* clean anatase-TiO2(101) slab, surface Ti atom (bonded to 5 O, and to C of the adsorbate; 0.4 Å below the adsorbate-free surface's top heavy atom; one of 2 alike) beside the adsorbed product of the step AlMe2* → AlMe* + Me* (earlier: AlMe3 monomer dissociates at its bond to Me), θ = 0.86 nm⁻²: r²SCAN on r²SCAN+rVV10 geometries (remark: the product may have lower forms) ground-state QTAIM charge of Ti 2.20 e, Bader charge of Ti with the core hole (hole charge included) 1.98 e, difference between the highest and lowest initial-state Ti 2p3/2 shifts of like atoms 0.24 eV